Q: What does WC give for monoclinic ZnInGaSnN4 (Pm, No. 6) (remark: doubtful: it includes the strain energy of another functional's geometry)?
A: The energy of formation is -0.09 eV/atom.

Q: What does HSE03 give for a (100)-oriented tetragonal Cs2VF4 surface (I4/mmm, No. 139) (10.6 Å film) (remark: not the ground state)?
A: The electron affinity is 0.87 eV.

Task: estimate the MGGAC result for a (010)-oriented monoclinic Ca4PBr5 surface (C2/m, No. 12) (4.2 Å film).
Answer: electron affinity 2.30 eV

Q: What does r²SCAN+D3(BJ)-ATM give for a (11-20)-oriented trigonal CdGa2HfO6 surface (P-3m1, No. 164) (6.8 Å film)?
A: The surface energy is 1.09 J/m2.

Task: estimate the r²SCAN+rVV10 result for monoclinic WMoS2Te2 (Pm, No. 6) (remark: doubtful).
Answer: mean electron mass 0.85 m_e

Q: What does r²SCAN give for Sn on the Sb site (Sn_Sb) in hexagonal Ba3Sb2P (P-62m, No. 189) (12.5% Sn)?
A: The lattice constant a is 9.020 Å, the lattice constant c is 6.834 Å, the mean distance from the doped site to its nearest neighbour is 2.861 Å and the change in volume per atom is 0.306 %.

Task: estimate the GGA-PBEsol result for a (11-20)-oriented rhombohedral CoAgCu5 surface (R3m, No. 160) (6.5 Å film).
Answer: calculated band gap 0.00 eV

Q: What does r²SCAN+D3(BJ) give for monoclinic HfZr3Se12 (Cm, No. 8)?
A: The energy of formation is -1.23 eV/atom.